Simulation summary

Compound; System; Theory; Remark; Shift in electron barrier height (positive if the EWF increases) [eV]
Mg_Hf in the Ru(0001)/a-HfO2/Ru(0001) stack; mixed O/Ru site (5 O, 3 Ru), 2.9 Å from the electrode's outermost plane at interface 1, 10.5×10¹³ cm⁻²; DFT-PBEsol; "one site in one model; includes a wider rearrangement of the stack; another form of the defect shifts it differently; only its sign was checked against measurements"; 0.47
Al_N substitution in the TiN(001)/amorphous Ta2O5/TiN(001) sandwich containing 5.2 extra O per nm²; 1.5 Å from the electrode's outer plane at interface 1, at a site bonded to 5 Ti, 8.6×10¹³ per cm²; LAK; "one site in one model; the defect moves or rebonds away from this site; includes a wider rearrangement of the stack; only its sign was checked against measurements"; -0.53
Ti vacancy in a stack of monoclinic HfO2(010) between TiN(001) electrodes with 7.5 more O per nm²; electrode side of interface 1, 4.4 Å from the interface, 6 N neighbours, 9.4×10¹³ /cm²; DFT-HSE06; "one site in one model; only its sign was checked against measurements"; 0.03